Computed values

Task: estimate the GGA-PBEsol result for TaV3Zn2C2 (P3m1).
Answer: density of states N(E) averaged over approximately EF ± 0.2 eV 0.516 states/eV per atom

Q: What does optPBE-vdW give for Ru2CoAl4 (R-3m)?
A: The density of states N(E) averaged over approximately EF ± 0.2 eV is 0.534 states/eV per atom.

Q: What does HSE give for Ti2VMoN2 (Imm2) (-1% uniaxial strain along [001])?
A: The density of states N(E) averaged over approximately EF ± 0.2 eV is 0.427 states/eV per atom, the energy difference ΔE with respect to the unstrained lattice is 0.694 meV per atom and the uniaxial stress σ (positive in tension) is -1.992 GPa.

Task: estimate the LDA result for molybdenum diphosphide (Cmc21) (-1.5% uniaxial strain parallel to [100]).
Answer: density of states N(E) averaged over approximately EF ± 0.2 eV 0.167 states/eV per atom

Task: estimate the LDA result for TaCoGe (P4/nmm) (+1.5% uniaxial strain parallel to [001]).
Answer: density of states N(E) averaged over approximately EF ± 0.2 eV 0.459 states/eV per atom

Task: estimate the GGA-PBEsol result for Zr2CN (P63/mmc).
Answer: density of states N(E) averaged over approximately EF ± 0.2 eV 0.376 states/eV per atom

Task: estimate the GGA-PBEsol result for WAu3 (Pmmm) (on the lattice of WPt3).
Answer: density of states N(E) averaged over approximately EF ± 0.2 eV 0.530 states/eV per atom, average Fermi velocity 4.649 10⁵ m/s, Drude plasma energy ħω_p averaged over directions 5.132 eV and product of resistivity and electron mean free path, averaged over directions 10.94 10⁻¹⁶ Ω m²

Q: What does HSEsol+SOC give for TiNb3B4 (Pmm2)?
A: The density of states N(E) averaged over approximately EF ± 0.2 eV is 0.227 states/eV per atom.

Task: estimate the rVV10 result for tantalum(IV) selenide (R-3m) (+3.38% [1-100]/[11-20] shear strain).
Answer: density of states N(E) averaged over approximately EF ± 0.2 eV 0.587 states/eV per atom, average Fermi velocity 4.665 10⁵ m/s, energy difference ΔE with respect to the unstrained lattice 4.030 meV per atom and stress in shear 1.598 GPa

Q: What does r²SCAN-L give for LaPdSi (P-6m2) (+2.4% uniaxial strain parallel to [1-100])?
A: The density of states N(E) averaged over approximately EF ± 0.2 eV is 0.807 states/eV per atom, the average Fermi velocity is 3.531 10⁵ m/s, the energy difference ΔE with respect to the unstrained lattice is 2.894 meV per atom and the uniaxial stress σ (positive in tension) is 1.838 GPa.

Q: What does GGA-PBEsol give for TiSiTa2C4 (P2/m) (at the lattice parameters of TiAlTa2C4)?
A: The density of states N(E) averaged over approximately EF ± 0.2 eV is 0.332 states/eV per atom.

Task: estimate the r²SCAN result for La3Bi2Se (Immm).
Answer: density of states N(E) averaged over approximately EF ± 0.2 eV 0.369 states/eV per atom

Q: What does r²SCAN give for HfMnAu4 (C2/m) (+4.5% [010]/[100] shear strain)?
A: The density of states N(E) averaged over approximately EF ± 0.2 eV is 0.322 states/eV per atom, the spin polarization near EF is 19.14 %, the largest on-site spin moment is 4.348 μB, the energy difference ΔE with respect to the unstrained lattice is 7.823 meV per atom and the stress in shear is 3.121 GPa.

Task: estimate the WC result for TiCuAl2 (P4/mmm).
Answer: density of states N(E) averaged over approximately EF ± 0.2 eV 0.471 states/eV per atom and average Fermi velocity 4.518 10⁵ m/s

Task: estimate the TASK result for GaB2NSb2 (P3m1).
Answer: density of states N(E) averaged over approximately EF ± 0.2 eV 0.063 states/eV per atom

Q: What does r²SCAN+D3(BJ)-ATM give for Zr5Mo (C2/m) (+1.2% biaxial strain in the (001) plane)?
A: The density of states N(E) averaged over approximately EF ± 0.2 eV is 1.234 states/eV per atom, the energy difference ΔE with respect to the unstrained lattice is 3.333 meV per atom and the average in-plane stress (tensile positive) is 2.017 GPa.

Task: estimate the GGA-PBEsol result for In2Al2NSb3 (R3m).
Answer: density of states N(E) averaged over approximately EF ± 0.2 eV 0.212 states/eV per atom

Q: What does r²SCAN+rVV10 give for Pb3Ge7 (R3m)?
A: The density of states N(E) averaged over approximately EF ± 0.2 eV is 0.257 states/eV per atom.

Task: estimate the r²SCAN+SOC result for PtAg3 (Pm-3m) (+1% uniaxial strain along [111]).
Answer: density of states N(E) averaged over approximately EF ± 0.2 eV 0.302 states/eV per atom, average Fermi velocity 8.955 10⁵ m/s, energy difference ΔE with respect to the unstrained lattice 0.764 meV per atom and uniaxial stress σ (positive in tension) 1.484 GPa

Q: What does HISS give for La2Au2SbP (P3m1)?
A: The density of states N(E) averaged over approximately EF ± 0.2 eV is 0.258 states/eV per atom.

Q: What does r²SCAN give for BaPt4Cd (F-43m) (-1% biaxial strain parallel to (001))?
A: The density of states N(E) averaged over approximately EF ± 0.2 eV is 0.699 states/eV per atom, the energy difference ΔE with respect to the unstrained lattice is 2.273 meV per atom and the average in-plane stress (tensile positive) is -1.904 GPa.

Task: estimate the HSE result for ScRhNiIn (F-43m).
Answer: density of states N(E) averaged over approximately EF ± 0.2 eV 0.585 states/eV per atom, average Fermi velocity 5.258 10⁵ m/s, stiffness matrix element C11 108.8 GPa, stiffness matrix element C12 161.1 GPa and stiffness matrix element C44 74.35 GPa

Q: What does r²SCAN give for Pd2Cu2InSn (I4mm) (-0.8% biaxial strain parallel to (110))?
A: The density of states N(E) averaged over approximately EF ± 0.2 eV is 0.396 states/eV per atom, the energy difference ΔE with respect to the unstrained lattice is 1.470 meV per atom and the average in-plane stress (tensile positive) is -1.568 GPa.

Q: What does r²SCAN give for MoPtNi2 (I4/mmm)?
A: The density of states N(E) averaged over approximately EF ± 0.2 eV is 0.756 states/eV per atom, the average Fermi velocity is 3.622 10⁵ m/s, the Drude plasma energy ħω_p averaged over directions is 4.998 eV, the in-plane Drude plasma frequency is 5.793 eV, the product of resistivity and electron mean free path, averaged over directions is 8.653 10⁻¹⁶ Ω m² and the in-plane ρ0 × λ (⊥ c) is 6.504 10⁻¹⁶ Ω m².